[HSE] B_Si–H complex near the SiO2/Si(001) interface (model 3), 1.8 Å deep in Si, measured from interface 1 (remark: one site in one model; the passivant doesn't stay bonded at the defect; its depth differs with its charge; this method missed its lab check): isotropic B-11 hyperfine coupling of the atom with the most spin (charge state -1) = 45.6 MHz